Computed values

AuO2 [P42/mnm] | r2SCAN meta-GGA | magnetic moment per atom 0.00 μB/atom
Ca2Ta2O7 [Fd-3m] | r2SCAN meta-GGA | magnetic moment per atom 0.00 μB/atom
O2PdSr [P4/mmm, no. 123] | r2SCAN meta-GGA | magnetic moment per atom 0.00 μB/atom
B2 FeSi | r2SCAN meta-GGA | magnetic moment per atom 0.00 μB/atom; vs experiment: FeSi (phase not stated): saturation moment per atom = 0.1 μB (5 K, disordered alloy, per Fe atom, magnetisation measurements)
AlNi2Sc [Fm-3m, no. 225] | r2SCAN meta-GGA | magnetic moment per atom 0.00 μB/atom
RhSnTh [P-62m, no. 189] | r2SCAN meta-GGA | magnetic moment per atom 0.00 μB/atom
BaMo4As3 [P4/mmm] | r2SCAN meta-GGA | magnetic moment per atom 0.00 μB/atom
CdS4SiZn [I-4, no. 82] | DFT (PBEsol) | magnetic moment per atom 0.00 μB/atom